{"compound": "NaZnAs", "space_group": "P4/nmm", "system": "neutral V_As, 24-atom cell, from the pure elements", "method": "DFT (r2SCAN)", "remark": "doubtful", "defect formation energy [eV]": 2.75}
{"compound": "BiRuO₃", "space_group": "R3c", "system": "neutral V_Ru, 30-atom cell, from the pure elements", "method": "DFT-PBEsol", "defect formation energy [eV]": -0.40}
{"compound": "Ni₃AgCu₂Sn₂", "space_group": "Cmmm", "system": "neutral Sn_Cu (next to 8 Ni and 4 Sn), 32-atom cell, from the pure elements", "method": "DFT-PBE", "defect formation energy [eV]": 1.00}
{"compound": "In₄PAs₂Sb", "space_group": "P3m1", "system": "neutral As_Sb, 32-atom cell, from the pure elements", "method": "DFT-PBE", "remark": "doubtful: it includes the strain energy of another functional's geometry", "defect formation energy [eV]": -0.53}
{"compound": "MoN", "space_group": "P6₃/mmc", "system": "neutral V_Mo (site 2 of 2), 32-atom cell, N-rich", "method": "AM05", "remark": "doubtful: it includes the strain energy of another functional's geometry", "defect formation energy [eV]": -0.35}
{"compound": "Sb₂STe₂", "space_group": "P3m1", "system": "neutral V_Sb (site 5 of 6), 45-atom cell, from the pure elements", "method": "PBE+D3(BJ)", "defect formation energy [eV]": 1.91}
{"compound": "rhombohedral graphite (C)", "system": "neutral V_C, 32-atom cell, from the pure elements", "measured": "C (graphite, P63/mmc): vacancy formation energy 7 eV", "method": "DFT (r2SCAN)", "remark": "doubtful: it includes the strain energy of another functional's geometry", "defect formation energy [eV]": 8.26}
{"compound": "InAlAsP", "space_group": "Pmm2", "system": "neutral Al_As, 32-atom cell, from the pure elements", "method": "PET-OMat-S (machine-learned potential)", "defect formation energy [eV]": 2.67}
{"compound": "cubic CsO₄Cl", "space_group": "F-43m", "system": "neutral V_Cs, 24-atom cell, from the pure elements", "method": "MACE-MPA-0 (machine-learned potential)", "defect formation energy [eV]": 5.69}
{"compound": "MgZn₃O₄", "space_group": "I-42m", "system": "neutral Mg_Zn (site 1 of 2), 32-atom cell, from the pure elements", "method": "LAK", "remark": "doubtful: it includes the strain energy of another functional's geometry", "defect formation energy [eV]": -2.25}
{"compound": "GeSi₃C₃Sn", "space_group": "P3m1", "system": "neutral V_C (site 1 of 3), under -1.5% of biaxial strain in the (0001) plane (on the ordered crystal's own axes), 32-atom cell, from the pure elements", "method": "PET-MAD-S 1.6 (machine-learned potential)", "defect formation energy [eV]": 0.02}
{"compound": "La₄Y₂O₉", "space_group": "P-1", "system": "neutral V_Y, 30-atom cell, from the pure elements", "method": "SevenNet-0+D3(BJ) (machine-learned potential)", "defect formation energy [eV]": 12.09}
{"compound": "Mg2Zn2S3Se", "space_group": "P3m1", "system": "neutral Mg interstitial, 32-atom cell, from the pure elements", "method": "DFT-PBE", "remark": "doubtful: it includes the strain energy of another functional's geometry", "defect formation energy [eV]": 1.66}
{"compound": "GaAl₅PAs₅", "space_group": "P3m1", "system": "neutral V_Al (site 5 of 5), 36-atom cell, from the pure elements", "method": "DFT-PBE", "defect formation energy [eV]": 1.26}
{"compound": "InGaAlP₃", "space_group": "P3m1", "system": "neutral P_Ga, 24-atom cell, from the pure elements", "method": "r2SCAN+rVV10", "remark": "doubtful: it includes the strain energy of another functional's geometry", "defect formation energy [eV]": 2.86}
{"compound": "Ga₄TeSe₂S", "space_group": "P3m1", "system": "neutral V_Te, 32-atom cell, from the pure elements", "method": "PBEsol+D3(BJ)", "remark": "doubtful: it includes the strain energy of another functional's geometry", "defect formation energy [eV]": 1.88}